Calculated properties

[r2SCAN on PBEsol geometries] amorphous ZrN, melt-quenched (remark: a learned potential made the glass): density of states at the Fermi level = 0.34 states/(eV atom), energy above the Fm-3m crystal = 0.483 eV/atom
[PBEsol + non-self-consistent spin-orbit coupling on rescaled r2SCAN geometries] W (Im-3m, cubic), unsupported 0.67-nm-thick nanosheet with (110) faces, made, 3 monolayers: density of states at the Fermi level = 0.956 states/(eV atom)
[GGA-PBEsol] TaN (Fm-3m, cubic), randomly distributed substitutional Cl on N sites, c = 2.9/100 per lattice site, or 6% relative to N sites only (remark: the perfect host distorts too): density of states at the Fermi level = 0.33 states/(eV atom)
[PBEsol on rescaled r2SCAN geometries] Au (Fm-3m, cubic), freestanding nanowire (growth direction [111], diameter 1.31 nm), 55 atoms per unit cell: density of states at the Fermi level = 0.554 states/(eV atom)